rev-vdW-DF2 run on reaction H2O2* → 2 OH* on Ir(111) precovered with 1.9 (MeCp) per nm², 1.61 nm² of surface per periodic cell (remark: this method missed its lab check on clean surfaces' barriers; no saddle was found on the path) finished: energy of the proposed path's top above the adsorbed reactant = 0.00 eV, energy of the proposed path's top above the separately adsorbed products = 2.52 eV
rev-vdW-DF2 run on the reaction SiCl3CH3* → SiCl2CH3* + Cl* on Si/Ti-terminated Ti5Si3(0001) (remark: this method missed its lab check; the program warned about an electronic state; no saddle was found on the path) finished: energy of the proposed path's top above the adsorbed reactant = 0.00 eV, energy of the proposed path's top relative to the gas-phase reactant = -1.04 eV
r2SCAN+rVV10//rev-vdW-DF2 run on N2O* → N2* + O* on Rh(111) precovered with 3.0 CH2CHCH2/nm², 1.01 nm² of surface per periodic cell (remark: the same calculation in rev-vdW-DF2 missed its lab check on clean surfaces' barriers; no saddle was found on the path; the slab's lower magnetic state isn't used) finished: energy of the proposed path's top above the adsorbed reactant = 0.00 eV, energy of the proposed path's top above the separately adsorbed products = 2.52 eV, energy of the proposed path's top relative to the gas-phase reactant = -0.95 eV, energy of the proposed path's top less that on the clean surface, both relative to the gas = -0.39 eV
rev-vdW-DF2 run on MoO2Br2* dissociation into MoOBr2* and O* on Si-terminated Mo3Si(110) with 7.4 preadsorbed Br atoms per nm², 1.35 nm² of surface per periodic cell (remark: this method missed its lab check on clean surfaces' barriers; the layer rearranges into a higher form than its reference, and a lower one may exist; no saddle, and the path may rise further) finished: energy of the proposed path's top above the adsorbed reactant = 0.64 eV
rev-vdW-DF2 run on the reaction Al(CH3)3* → Al(CH3)2* + CH3* on Al/Ir-terminated IrAl(110) precovered with 7.8 CH3 per nm², 1.02 nm² cell (remark: this method missed its lab check on clean surfaces' barriers; an adsorbed state may be short-lived; the surface itself rearranges; the layer rearranges into a higher form than its reference, and a lower one may exist; getting through the layer probably has a higher barrier; no saddle was found on the path) finished: energy of the proposed path's top above the adsorbed reactant = 1.73 eV, energy of the proposed path's top above the separately adsorbed products = 0.60 eV
RPBE//rev-vdW-DF2 run on dissociation of Mo(CH2CHCH2)4* into Mo(CH2CHCH2)3* and CH2CHCH2* on the Mo(110) surface precovered with CH2CHCH2 at 2.9 nm⁻², 1.75 nm² of surface per periodic cell (remark: the layer rearranges into a higher form than its reference, and a lower one may exist; the search may have missed a lower arrangement of the layer; no saddle, and the path may rise further; the reactant is unbound in this method, so this means little) finished: energy of the proposed path's top above the adsorbed reactant = 0.00 eV
rev-vdW-DF2 run on the reaction Al(hfac)(CH3)2* → Al(CH3)2* + hfac* on Al/Cu-terminated θ-CuAl2(101), hfac: hexafluoroacetylacetonate (remark: this method missed its lab check; no saddle, and the path may rise further) finished: energy of the proposed path's top above the adsorbed reactant = 0.82 eV, energy of the proposed path's top relative to the gas-phase reactant = -0.94 eV
RPBE//rev-vdW-DF2 run on SiIN(C(CH3)(NCH(CH3)2))(CH(CH3)2)* decomposition to SiI* and iPr-amd* on CoSi2(110) with Co/Si termination, iPr-amd: N,N'-diisopropylacetamidinate (remark: no saddle, as the path falls straight to the products) finished: energy of the proposed path's top above the adsorbed reactant = 0.42 eV
rev-vdW-DF2 run on decomposition of surface-bound RuO4 to surface-bound RuO3 and O on Ru(10-15) with 5.9 coadsorbed Si atoms per nm², 1.35 nm² of surface per periodic cell (remark: this method missed its lab check on clean surfaces' barriers; the barrier may be far too high, as the top wasn't joined to the reactant; no saddle, as the path falls straight to the products) finished: energy of the proposed path's top above the adsorbed reactant = 0.43 eV, energy of the proposed path's top relative to the gas-phase reactant = -6.19 eV